harmonic transition-state theory on RPBE//rev-vdW-DF2 run on Ru(C2H5)(CO)2* fragmentation step giving Ru(CO)2* + C2H5* on an Ru(10-11) slab (remark: the barrier may be far too high, as the path may not begin at the reactant's lowest pose) finished: log10 of the forward rate constant in s⁻¹ at 200 °C = 8.4, log10 of the forward rate constant in s⁻¹ at 300 °C = 9.3, log10 of the forward rate constant in s⁻¹ at 400 °C = 10.0, common logarithm of the rate constant of the back reaction in s⁻¹ per site, at 300 °C and unit coverages = 8.6
harmonic transition-state theory on RPBE//rev-vdW-DF2 run on MoO2(CH3)Cl* fragmentation step giving MoO2Cl* + CH3* on an Mo(321) slab (remark: the barrier may be too low, as DFT didn't follow the whole path) finished: log10 of the forward rate constant in s⁻¹ at 200 °C = 10.1, log10 of the forward rate constant in s⁻¹ at 300 °C = 10.6, log10 of the forward rate constant in s⁻¹ at 400 °C = 10.9, common logarithm of the rate constant of the back reaction in s⁻¹ per site, at 300 °C and unit coverages = 3.4